{"formula": "α-cristobalite SiO2(101) surface with 4.9 single silanol groups per nm²", "case": "band of the Si-O stretch of OH bonded to Si (one mode per cell) at the reacting site after the step O-SiMe3* + GaMe3 → O-GaMe2* + SiMe4 (earlier: SiMe3(NMe2) binds at O-H and loses NMe2 as HNMe2), 1.6 nm² cell", "xc": "r2SCAN+rVV10", "remark": "not checked against measurements; the product may have lower forms", "IR intensity per cell with the field normal to the surface [km/mol]": 76}
{"formula": "clean Si(001)-(2×1) surface", "case": "band of the wag of SiH2 bonded to C and Ge (mixed with the rock of CH3 bonded to Si; Si-C stretch of CH3 bonded to Si; one mode per cell) at the reacting site after the step SiH3CH3(g) → SiH2CH3* + H* (at neighbouring atoms of two dimers in one row (bare Si and bare Ge)), 2.4 nm² cell", "xc": "r2SCAN+rVV10", "remark": "not checked against measurements; the product may have lower forms", "IR intensity per cell with the field normal to the surface [km/mol]": 4.6}
{"formula": "β-Si3N4(0001) with NH2 and NH coverages of 6.0 and 6.0 nm⁻²", "case": "band of the rock of NH2 bonded to two Si (one mode per cell) at the reacting site after the step N-H* + MoCl5 → N-MoCl4* + HCl, 1.5 nm² cell", "xc": "rev-vdW-DF2", "remark": "not checked against measurements; other bonds also changed, which the equation doesn't show; the product may have lower forms; less sure, as it couples to atoms that were held", "IR intensity per cell with the field normal to the surface [km/mol]": 6.6}
{"formula": "Ru(0001) with no preadsorbed species", "case": "band of the skeletal bend at W bonded to five F and three Ru (mixed with the Ru-F stretch of F bonded to Ru and W; the lower in wavenumber of 2 such; one mode per cell) at the reacting site after the step WF6 → WF5* + F*, 1.0 nm² cell", "xc": "r2SCAN+rVV10", "remark": "not checked against measurements; the product may have lower forms", "IR intensity per cell with the field normal to the surface [km/mol]": 2.6}
{"formula": "amorphous InGaZnO4 with 6.9 OH per nm²", "case": "band of the bend of OH bonded to Ga (the lower in wavenumber of 2 such; one mode per cell) at the reacting site before the step O-H* + MoO2Cl2 → O-MoO2Cl* + HCl, 1.2 nm² cell", "xc": "rev-vdW-DF2", "remark": "not checked against measurements; one small patch, and a learned potential made the glass", "IR intensity per cell with the field normal to the surface [km/mol]": 6.5}
{"formula": "Mo(110) with no preadsorbed species", "case": "band of the bend of SiH bonded to four Mo (the higher in wavenumber of 2 such; one mode per cell) at the reacting site after the step SiH2Cl* → SiH2* + Cl* (earlier: SiH2Cl2 dissociates at its bond to Cl), 1.1 nm² cell", "xc": "rev-vdW-DF2", "remark": "not checked against measurements; the product may have lower forms", "IR intensity per cell with the field normal to the surface [km/mol]": 3.2}
{"formula": "hydroxylated α-Al2O3(0001), with 15.3 bridging OH per nm²", "case": "band of the Al-O stretch of OH bonded to two Al (one mode per cell) at the reacting site after the step O-HfCl3* + H2O → O-HfCl2(OH)* + HCl (earlier: HfCl4 binds at O-H and loses Cl as HCl), 1.4 nm² cell", "xc": "PBEsol", "remark": "not checked against measurements; the product may have lower forms; less sure, as it couples to atoms that were held; rough, from few k-points", "IR intensity per cell summed over both in-plane directions [km/mol]": 310}
{"formula": "OH-covered monoclinic HfO2(-111) (2.3 terminal OH nm⁻², 2.3 bridging OH nm⁻²)", "case": "band of the torsion of OH bonded to Hf (mixed with the motion of the slab's own bonds; one mode per cell) at the reacting site before the step O-H* + MoOCl4 → O-MoOCl3* + HCl, 1.3 nm² cell", "xc": "rev-vdW-DF2", "remark": "not checked against measurements; other bonds also changed, which the equation doesn't show; less sure, as it couples to atoms that were held", "IR intensity per cell with the field normal to the surface [km/mol]": 17}